Simulation summary

Within PBE+D3(BJ), a sheet of monoclinic In4TeSeS2 (Cm) (2-layer) (remark: doubtful) is found to have an E<sub>vac</sub> − E<sub>CBM</sub> of 4.33 eV. the (11-20) InGaN<sub>2</sub> surface (P3m1) (slab thickness = 8.4 Å) was studied in HSE06@PBE, where its E<sub>vac</sub> − E<sub>CBM</sub> equals 4.45 eV. Within DFT (LDA), a sheet of 1T-HfS2 (P-3m1) (1 layer) is found to have an E<sub>vac</sub> − E<sub>CBM</sub> of 5.41 eV. the (11-20) CdZnSe<sub>2</sub> surface (R3m) (slab thickness = 8.1 Å) was studied in HSE06@PBE, where its E<sub>vac</sub> − E<sub>CBM</sub> equals 3.73 eV. the (0001) β-trisilicon tetranitride surface (P6<sub>3</sub>/m) (slab thickness = 4.4 Å) was studied in hybrid DFT (HSE06), where its E<sub>vac</sub> − E<sub>CBM</sub> equals 4.10 eV. Experiment gives Si3N4 (amorphous) an electron affinity of 2.1 eV. Within HSE06+D3(BJ), a sheet of Sb4Se3Te3 (C2/m) (1 layer) is found to have an E<sub>vac</sub> − E<sub>CBM</sub> of 4.46 eV. Within DFT-PBE, a thin film exposing the (11-20) face of zinc monoselenide (≈8 Å thick, Se → S substitution at the outermost Se sites) is found to have an E<sub>vac</sub> − E<sub>CBM</sub> of 3.89 eV. the (1 1 0) LaSO surface (Cmce) (slab thickness = 5.4 Å) was studied in DFT-PBEsol, where its E<sub>vac</sub> − E<sub>CBM</sub> equals 1.88 eV.